Calculated properties

At the GGA-PBEsol level, MgAl2S4 (Fd-3m) shows a density of 2.622 g/cm³, a mean distance to the nearest neighbour of 2.413 Å, a lattice constant a of 10.15 Å and a mean distance from Mg to its 4 nearest neighbours of 2.408 Å.
At the GGA-PBE level, InGaN2 (C2/m) shows a density of 7.762 g/cm³, a mean distance to the nearest neighbour of 2.207 Å and a mean distance from Ga to its 6 nearest neighbours of 2.179 Å.
At the GGA-PBEsol level, Na3InCo2O6 (C2/m) shows a density of 5.313 g/cm³, a mean distance to the nearest neighbour of 2.050 Å, a lattice constant a of 5.207 Å, a lattice constant b of 9.027 Å, a lattice constant c of 5.569 Å and a β of the conventional cell of 108.3 °.
At the GGA-PBE level, trigonal Al5 As3 Ga1 P3 (P31m, #157) shows a density of 3.261 g/cm³, a mean distance to the nearest neighbour of 2.412 Å, a lattice constant a of 6.864 Å, a lattice constant c of 6.517 Å, a mean distance from Ga to its 4 nearest neighbours of 2.436 Å and a mean distance from Al to its 4 nearest neighbours of 2.432 Å.
According to GGA-PBE, rhombohedral ordered LiTa0.5Nb0.5O3 (R3, #146) has a density of 5.868 g/cm³, a mean distance to the nearest neighbour of 1.938 Å, a lattice constant a of 5.190 Å, a lattice constant c of 13.96 Å, a mean distance from Nb to its 3 nearest neighbours of 1.900 Å and a mean distance from Ta to its 3 nearest neighbours of 1.907 Å.
According to GGA-PBEsol, Cs2PbSnBr3Cl3 (Cmmm) has a density of 4.221 g/cm³, a mean distance to the nearest neighbour of 3.046 Å, a lattice constant a of 11.09 Å, a lattice constant b of 11.66 Å, a lattice constant c of 5.709 Å and a mean distance from Br to its 2 nearest neighbours of 2.895 Å.
According to GGA-PBE, orthorhombic Al12 As1 P10 Sb1 (Amm2, #38) has a density of 2.643 g/cm³, a mean distance to the nearest neighbour of 2.397 Å, a lattice constant a of 11.86 Å, a lattice constant b of 7.897 Å, a lattice constant c of 11.14 Å and a mean distance from As to its 4 nearest neighbours of 2.466 Å.
According to GGA-PBE, cubic Ag3 K1 (Pm-3m, #221) has a density of 6.478 g/cm³, a mean distance to the nearest neighbour of 3.203 Å, a lattice constant a of 4.530 Å, a mean distance from K to its 12 nearest neighbours of 3.203 Å and a mean distance from Ag to its 12 nearest neighbours of 3.203 Å.
At the GGA-PBE level, rhombohedral ordered Sc0.8Al0.1Ga0.1N (R-3m, #166) shows a density of 4.492 g/cm³, a mean distance to the nearest neighbour of 2.218 Å, a lattice constant a of 3.159 Å, a lattice constant c of 76.51 Å, a mean distance from Ga to its 6 nearest neighbours of 2.183 Å and a mean distance from Al to its 6 nearest neighbours of 2.147 Å.
At the GGA-PBE level, FeNi2B3 (C2/m) shows a density of 7.111 g/cm³, a mean distance to the nearest neighbour of 1.957 Å, a lattice constant a of 7.349 Å, a lattice constant b of 2.889 Å, a lattice constant c of 9.049 Å and a β of the conventional cell of 90.01 °.
At the GGA-PBEsol level, tetragonal Al1 Zr1 (P4/mmm, #123) shows a density of 5.221 g/cm³, a mean distance to the nearest neighbour of 2.970 Å, a mean distance from Zr to its 12 nearest neighbours of 2.985 Å and a mean distance from Al to its 12 nearest neighbours of 2.985 Å. Measurements on Al1 Zr1 (Cmcm) find a density of 5.02 g/cm³ (X-ray density, Guinier X-ray diffraction).
At the GGA-PBE level, monoclinic Ba1 O10 Pb3 S2 (Cm, #8) shows a density of 5.897 g/cm³, a mean distance to the nearest neighbour of 1.814 Å, a lattice constant a of 14.13 Å, a lattice constant b of 5.855 Å, a lattice constant c of 7.427 Å and a β of the conventional cell of 115.7 °.
At the GGA-PBEsol level, La2Pt4Ga3Al3 (P6/mmm) shows a density of 10.27 g/cm³, a mean distance to the nearest neighbour of 2.694 Å, a lattice constant a of 5.467 Å, a lattice constant c of 8.422 Å and a mean distance from Pt to its 6 nearest neighbours of 2.632 Å.
According to GGA-PBE, tetragonal Cr1 Mo5 Si2 (P-4m2, #115) has a density of 8.530 g/cm³, a mean distance to the nearest neighbour of 2.479 Å, a lattice constant a of 4.885 Å, a lattice constant c of 4.795 Å, a mean distance from Cr to its 14 nearest neighbours of 2.819 Å and a mean distance from Mo to its 14 nearest neighbours of 2.822 Å.
At the r2SCAN+D3(BJ) level, monoclinic ordered BiSbS1.5Te1.25Se0.25 (Pm, #6) shows a density of 6.438 g/cm³, a mean distance to the nearest neighbour of 2.886 Å, a lattice constant a of 7.141 Å, a lattice constant b of 4.123 Å, a lattice constant c of 19.70 Å and a β of the conventional cell of 97.00 °.
According to GGA-PBE, monoclinic Pb12 S10 Se1 Te1 (C2/m, #12) has a density of 7.450 g/cm³, a mean distance to the nearest neighbour of 3.006 Å, a lattice constant a of 14.87 Å, a lattice constant b of 8.584 Å, a lattice constant c of 12.88 Å and a β of the conventional cell of 125.2 °.